Simulation summary

Task: estimate the DFT-r2SCAN result for Zn₃FeTi₂ (space group R3̄m).
Answer: net magnetic moment μ 0.36 μB/atom

Task: estimate the B3PW91 result for InAuRa₂O₄ (space group P4/mmm).
Answer: computed direct gap E_g,dir 3.213 eV

Q: What does HISS give for NiRuNb₂ (space group P4/mmm)?
A: The lowest Γ-point phonon frequency excluding acoustic modes (imaginary reported as negative) is 131.0 1/cm.

Q: What does DFT-r2SCAN give for Mg₂PN₃ (space group Cmc2₁) (under uniaxial strain of +1% in the [001] direction, other dimensions fixed)?
A: The strain energy per atom is 0.698 meV/atom and the applied uniaxial stress (σ > 0 for tension) is 2.062 GPa.

Task: estimate the DFT (LDA) result for PbHgBr2I2 (space group C2/m).
Answer: ΔH_f -0.89 eV per atom

Q: What does PET-OMat-S (machine-learned potential) give for Zn₅Be₃S₈ (space group P3m1)?
A: The lowest Γ-point phonon frequency excluding acoustic modes (imaginary reported as negative) is 38.40 1/cm, the lattice thermal conductivity (κ_xx + κ_yy + κ_zz)/3 at 300 K is 14.54 W/(m K), the phonon thermal conductivity κ_ph in the plane normal to c at 300 K is 16.14 W/(m K), the c-axis lattice thermal conductivity at 300 K is 11.32 W/(m K) and the directionally averaged lattice thermal conductivity at 300 K without isotope scattering is 15.28 W/(m K).

Q: What does DFT-HSE06 give for Zn₂CdS₃ (space group P3m1) (P = 1.5 GPa)?
A: The unit cell dimension a is 3.904 Å, the unit-cell parameter c is 9.668 Å, the density is 4.416 g/cm3, the average nearest-neighbor distance ⟨d_NN⟩ is 2.360 Å and the average of the 4 shortest interatomic distances from the S site is 2.402 Å.

Q: What does r2SCAN+rVV10 give for TiSeTe (space group P3m1) (on the lattice of MnSeTe)?
A: The lowest Γ-point phonon frequency excluding acoustic modes (imaginary reported as negative) is 122.2 1/cm.

Task: estimate the DFT-HSE06 result for ScAg₂Ge (space group P4/mmm).
Answer: ΔH_f -0.29 eV per atom

Task: estimate the BEEF-vdW result for TiHfSSe3 (space group P3m1).
Answer: average DOS within approximately ±0.2 eV of the Fermi level 0.155 states/eV per atom

Task: estimate the DFT-PBEsol result for HgNa₄Sb₂ (space group R3̄m) (remark: without LO-TO splitting).
Answer: highest Γ-point phonon frequency 189 1/cm

Task: estimate the DFT-PBEsol result for PdCo₂Fe₃ (space group P2/m) (remark: doubtful).
Answer: unit cell dimension a 3.861 Å, unit-cell parameter b 3.195 Å and unit-cell parameter c 6.048 Å